[r2SCAN+rVV10] Y_Hf–V_O pair at the 180° domain wall lying in the (100) plane of the polar o-phase (Pca2₁) of HfO2, with the tetragonal pattern reversed and the polar layers in register, charge +1, defect at (0, 0, 0) and (0.25, -0.25, -0.25) of the non-polar parent's cell, 3-fold O site, one defect per 51 Å² of wall (remark: the defect changes its form as the wall passes): shortest bond of Y (at its best place at the wall) = 2.12 Å, Bader charge of Y (at its best place at the wall) = 2.23 e, shortest bond of Y (in its preferred domain) = 2.11 Å, Bader charge of Y (in its preferred domain) = 2.23 e
[r2SCAN+rVV10] Y in place of Hf at the 180° domain wall on (010) in polar orthorhombic (Pca21) Hf0.5Zr0.5O2, with the tetragonal pattern kept and the polar layers in register, cations ordered in planes that alternate along c, charge -1, defect at (0, 0, 0) of the non-polar parent's cell, one defect per 53 Å² of wall: shortest bond of Y (at its best place at the wall) = 2.20 Å, Bader charge of Y (at its best place at the wall) = 2.25 e, shortest bond of Y (in its preferred domain) = 2.16 Å, Bader charge of Y (in its preferred domain) = 2.25 e
[r2SCAN+rVV10] Y in place of Zr at the 180° domain wall on (010) in polar orthorhombic (Pca21) ZrO2, with the tetragonal pattern reversed and the polar layers in register, which is locally Pbca, charge -1, defect at (0, 0, 0) of the non-polar parent's cell, one defect per 54 Å² of wall: shortest bond of Y (at its best place at the wall) = 2.17 Å, Bader charge of Y (at its best place at the wall) = 2.25 e, shortest bond of Y (in its preferred domain) = 2.16 Å, Bader charge of Y (in its preferred domain) = 2.25 e
[r2SCAN+rVV10] wurtzite AlN with Y on an Al site and O on an N site, paired, at the 180° domain wall on (10-10), zigzag polarity-inversion boundary IDB*, defect charge +1, crystal coordinates (0.333, 0.667, 0) and (-0.333, 0.333, 0) on the nonpolar parent's axes, one defect per 93 Å² of interface: shortest bond of Y (at its best place at the wall) = 2.12 Å, Bader charge of Y (at its best place at the wall) = 2.00 e, shortest bond of O (at its best place at the wall) = 1.86 Å, Bader charge of O (at its best place at the wall) = -1.72 e, shortest bond of Y (in its preferred domain) = 2.13 Å, Bader charge of Y (in its preferred domain) = 1.99 e